r2SCAN + T-matrix and Boltzmann transport predicts that the point defect Niᵢ in 4H-silicon carbide in P6₃mc (4H polytype, Q = +1 e, 1 unpaired electron(s), no phonon scattering by free carriers, 1×10²⁰ cm⁻³ of the defect, orientation-averaged) (remark: this method missed its lab check on dopants that give free carriers; the defect's scattering is probably a little low; leaves out scattering by the defect's spin or reorientation; rough, as its electronic state depends on the k-points) has a lattice thermal conductivity at 200 K of 250 W/(m K), a lattice thermal conductivity at 400 K of 121 W/(m K) and a lattice thermal conductivity at 600 K of 85.5 W/(m K).